* Mg1 O6 Si2 V1 (No. 15): r2SCAN computed minimum direct band gap 2.03 eV
* BaGaAlS4 (P4/nbm): HSE06 computed minimum direct band gap 4.18 eV, computed band gap in the presence of spin-orbit coupling 3.77 eV
* Bi2 Ca3 Ge3 O12 (No. 230): HSE06 computed minimum direct band gap 4.06 eV, volumetric mass density 5.74 g cm⁻³, E<sub>compound</sub> − E<sub>competing</sub> phases 50 meV per atom
* As1 Sc1 Te1 (No. 62): HSE06 computed minimum direct band gap 0.58 eV, computed band gap in the presence of spin-orbit coupling 0.47 eV